MoI4 on Si-terminated Mo3Si(110) with 3.7 preadsorbed N(CH3)2 per nm², slab cell with a surface area of 1.35 nm² by r2SCAN+rVV10//rev-vdW-DF2 (remark: the same calculation in rev-vdW-DF2 missed its lab check on clean surfaces; the layer rearranges into a higher form than its reference, and a lower one may exist; the search may have missed a lower arrangement of the layer) => ΔE_ads (negative for stable adsorption) -1.78 eV
uncoated rutile-phase TiO2(110), ordered monolayer of the carboxylic acid C13H10O2 (R-COOH → RCOO* + H*, R = biphenyl-4-yl, H* on a surface anion), molecules packed at 2.61 per nm², 1 to a cell by optB88-vdW on rev-vdW-DF2 geometries (remark: this kind of calculation missed its lab check; sensitive to the slab's thickness; such changes were mostly too negative) => ΔWF upon coating (vacuum-level offset, band bending not included) -1.46 eV
lone Sn adatom on stepped Hf(0001) at the B step (triangular microfacet) by transition-state theory on RPBE with PBEsol's prefactor (remark: the same calculation in r2SCAN+rVV10 missed its lab check on barriers; the program warned about an electronic state) => jump rate per path over the step edge to the lower terrace at 25 °C 0.0019 s⁻¹, jump rate per path over the step edge to the lower terrace at 100 °C 1.8 s⁻¹, jump rate per path over the step edge to the lower terrace at 250 °C 4300 s⁻¹, jump rate per path over the step edge to the lower terrace at 400 °C 330000 s⁻¹
Ru (Fm-3m), relaxed [100] tensile loading at a fixed hydrostatic pressure of −2 GPa, stress and strain measured from equilibrium at that pressure by DFT (PBEsol) (remark: past the first instability in r2SCAN) => true tensile stress at 22.5% strain 50.3 GPa, true tensile stress at 25% strain 50.1 GPa, true tensile stress at 27.5% strain 49.8 GPa, true tensile stress at 30% strain 49.2 GPa